DFT results

When solid Ga(py)Cl3 (molecular crystal, SG P21/c, 4 f.u./primitive cell) is calculated with rev-vdW-DF2, the mean r(Ga–Cl) is 2.181 Å, the mean r(Ga–N) is 1.987 Å, the shortest Cl···H contact between neighbouring molecules is 2.67 Å, the shortest Cl···N contact between neighbouring molecules is 3.37 Å, the shortest Cl···C contact between neighbouring molecules is 3.48 Å and the shortest Ga···Cl contact between neighbouring molecules is 4.12 Å. When solid Ga(PMe3)Cl3 (molecular crystal, space group P21/m, Z = 2 in the primitive cell, hypothetical structure based on the Al analogue) is calculated with rev-vdW-DF2, the mean r(Ga–Cl) is 2.206 Å, the mean r(Ga–P) is 2.363 Å, the shortest Cl···H contact between neighbouring molecules is 2.63 Å, the shortest Cl···C contact between neighbouring molecules is 3.63 Å, the intermolecular d_min(H···H) is 2.70 Å and the shortest Ga···Cl contact between neighbouring molecules is 4.14 Å.